Calculated properties

H interstitial in amorphous In-W-Zn-O (In:W:Zn = 3:1:2) (charge +1 (hydroxyl), O–In bond lengths 2.12, 2.21 and 2.33 Å, H to next O 1.69 Å) was studied in r²SCAN (remark: a learned potential made the glass; this method's wavenumbers just missed their lab check), where its harmonic O–H bond-stretching wavenumber equals 3057 cm-1, its oxygen–hydrogen bond length equals 0.998 Å and its Bader atomic charge of H equals 0.62 e. H interstitial in amorphous In-Al-Zn-O (In:Al:Zn = 3:1:2) (in charge state -1, bonded as H–O(Zn)2(In) with O–Zn 2.02, 2.05 Å and O–In 2.24 Å, next O 1.79 Å from H) was studied in r²SCAN (remark: a learned potential made the glass; this method's wavenumbers just missed their lab check), where its harmonic O–H bond-stretching wavenumber equals 3214 cm-1, its oxygen–hydrogen bond length equals 0.992 Å and its Bader atomic charge of H equals 0.61 e. H at an interstitial site in amorphous In-Y oxide (In:Y = 5:1 at. ratio) (q = -1, O–H configuration, O bonds to Y/In/Y of 2.30/2.32/2.48 Å, second-shortest H–O distance 2.09 Å) was studied in r²SCAN (remark: a learned potential made the glass; this method's wavenumbers just missed their lab check), where its harmonic O–H bond-stretching wavenumber equals 3675 cm-1, its oxygen–hydrogen bond length equals 0.968 Å and its Bader atomic charge of H equals 0.55 e. Within r²SCAN, H at an interstitial site in amorphous Sn-Zn oxide (Sn:Zn = 2:1 at. ratio) (charge +1 (hydroxyl), O–Sn bond lengths 2.07, 2.17 and 2.52 Å, H to next O 1.97 Å) (remark: a learned potential made the glass; this method's wavenumbers just missed their lab check) is found to have a harmonic O–H bond-stretching wavenumber of 3572 cm-1, an oxygen–hydrogen bond length of 0.974 Å and a Bader atomic charge of H of 0.61 e.